MnFeCo3Ni3 [P4mm], +1.2% biaxial strain in the (001) plane | LDA | D(E) averaged from about 0.2 eV below to about 0.2 eV above EF: 1.400 states/eV per atom | spin polarization ratio near the Fermi energy: 11.82 % | maximum atom-resolved spin moment: 2.557 Bohr magnetons
Hf3GeO [Cmcm] | r2SCAN+rVV10 | D(E) averaged from about 0.2 eV below to about 0.2 eV above EF: 0.272 states/eV per atom
orthorhombic CoSbTe [Pmn21], with the lattice vectors of IrSbTe | WC | D(E) averaged from about 0.2 eV below to about 0.2 eV above EF: 0.336 states/eV per atom
trigonal AlInB2P4 [P3m1], biaxial ε∥ = -4.5%, (0001) plane | vdW-DF-C09 | D(E) averaged from about 0.2 eV below to about 0.2 eV above EF: 0.255 states/eV per atom
BaNiPb3 [I4mm] | LDA | D(E) averaged from about 0.2 eV below to about 0.2 eV above EF: 0.400 states/eV per atom
orthorhombic Cu4AgIr3 [Pmm2] | WC | D(E) averaged from about 0.2 eV below to about 0.2 eV above EF: 0.896 states/eV per atom
cubic InFeMn6O2 [Fm-3m] | HSE06 | D(E) averaged from about 0.2 eV below to about 0.2 eV above EF: 0.294 states/eV per atom | spin polarization ratio near the Fermi energy: 41.77 % | maximum atom-resolved spin moment: 4.075 Bohr magnetons
C15 Ni2Sc | PBEsol | D(E) averaged from about 0.2 eV below to about 0.2 eV above EF: 0.723 states/eV per atom | G_Hill: 71.40 GPa | VRH Young's modulus: 186.4 GPa | elastic constant C11: 229.0 GPa | elastic constant C12: 124.6 GPa | elastic constant C44: 88.09 GPa
orthorhombic InZnPO [Pmc21], -2.25% strain along the [100] axis, no transverse cell relaxation | v2-sregTM | D(E) averaged from about 0.2 eV below to about 0.2 eV above EF: 0.064 states/eV per atom
hexagonal NiAgS2 [P63/mmc] | r²SCAN | D(E) averaged from about 0.2 eV below to about 0.2 eV above EF: 0.654 states/eV per atom
rhombohedral Cu2Pd3 [R-3m], with the lattice vectors of Ni3Cu2 | r²SCAN | D(E) averaged from about 0.2 eV below to about 0.2 eV above EF: 0.703 states/eV per atom
hexagonal Fe2LaGe [P63/mmc] | MGGAC | D(E) averaged from about 0.2 eV below to about 0.2 eV above EF: 0.743 states/eV per atom | spin polarization ratio near the Fermi energy: -41.84 % | maximum atom-resolved spin moment: 2.435 Bohr magnetons
tetragonal CuAu7 [I4/mmm] | LDA (remark: doubtful) | D(E) averaged from about 0.2 eV below to about 0.2 eV above EF: 0.266 states/eV per atom
hexagonal uranium disilicide (USi2) [P6/mmm] | HSE06 (remark: doubtful: it relaxed to a cell whose proportions differ from the given one's by over 8%) | D(E) averaged from about 0.2 eV below to about 0.2 eV above EF: 0.459 states/eV per atom | average band velocity magnitude at EF: 5.041 10⁵ m/s
RbLiIrCl6 [P312], on the lattice of CsLiIrCl6 | LDA | D(E) averaged from about 0.2 eV below to about 0.2 eV above EF: 0.848 states/eV per atom | spin polarization ratio near the Fermi energy: -53.22 % | maximum atom-resolved spin moment: 0.498 Bohr magnetons
V2CrSi6 [C222], +1% biaxial strain in the (100) plane | OFR2 | D(E) averaged from about 0.2 eV below to about 0.2 eV above EF: 0.585 states/eV per atom